Computed values

diffusion of the pair of substitutional S and a vacancy on Ru sites along the coincidence interface of RuAl(110) with Ti(0001) (near-coincidence match 10:18, rotated through 5.3°, Ti layer strained in plane by -2.2% and -4.2%) was studied in RPBE (remark: the same calculation in r2SCAN missed its lab check; an idealized interface; metastable, as the host can rebuild around the defect; the defect's lowest form includes an antisite, and might come apart), where its segregation energy of the defect from the RuAl lattice interior (negative = trapped at the boundary) equals -1.13 eV.